| Crystal | Symmetry | Case | Functional | Remark | Result |
|---|---|---|---|---|---|
| full-Heusler Co2TiGe | - | (110) facet, film thickness 6.1 Å | PBEsol+DMFT | - | largest lasting moment of a d shell in the paramagnet 0.253 μB; largest instantaneous moment of a d shell 1.595 μB; mass enhancement of the quasiparticles 1.419 |
| cubic Li4Cl3Br | Pm-3m | lead substitutional on lithium (next to 6 Cl), on 1 of 32 sublattice sites | mTASK | - | net spin moment of the cell 0.982 μB; largest spin moment on one atom 0.373 μB |
| Hf2Ti2SSe7 | P3m1 | - | DFT (LDA) | - | density of states within about 0.4 eV of the Fermi level 0.291 states/eV per atom |
| orthorhombic CuZrGe | Pnma | titanium substitutional on zirconium, on 1 of 8 sublattice sites | vdW-DF2 | doubtful: it includes the strain energy of another functional's geometry | substitution energy 0.6 eV |
| monoclinic Co4P4TeSe3 | Pc | - | SevenNet-0 (machine-learned potential) | - | shear modulus (Hill average) 38.88 GPa; Young's modulus (Hill average) 104.9 GPa; highest zone-centre vibration of the computed cell 347.8 cm⁻¹; energy of mixing from CoPSe and CoPTe in the Pbca structure 6.592 meV/atom; Poisson's ratio (Hill average) 0.349; longitudinal speed of sound in a polycrystal 5.056 km/s |
| rhombohedral ZnAg2Sr | R-3m | - | DFT (LDA) | - | density of states within about 0.4 eV of the Fermi level 0.396 states/eV per atom |
| tetragonal Ru2PuSi2 | I4/mmm | - | mBEEF | - | net magnetic moment 1.1 μB/atom |
| orthorhombic SnSi13 | Imm2 | arsenic substitutional on silicon (site 1 of 7), on 1 of 26 sublattice sites | DFT (LDA) | doubtful: it includes the strain energy of another functional's geometry | substitution energy 0.4 eV |
| Fe3Al | I4/mmm | (100) surface, 10.0 Å film | DFT-r2SCAN | doubtful: it includes the strain energy of another functional's geometry | surface energy 2.1 J/m2 |
| hexagonal Al4MgSr | P6/mmm | (10-10) facet, film thickness 16.1 Å | DFT-HSE06 | - | density of states within about 0.2 eV of the Fermi level 0.503 states/eV per atom |
| rhombohedral Zn5Cd2Te7 | R3m | thallium substitutional on cadmium (site 1 of 2), on 1 of 6 sublattice sites | DFT-PBEsol | doubtful | net spin moment of the cell 0.333 μB; largest spin moment on one atom 0.057 μB |
| Y2CBr2 | R-3m | sheet, 1 layer | HSEsol+SOC | - | mean electron effective mass 0.36 m_e |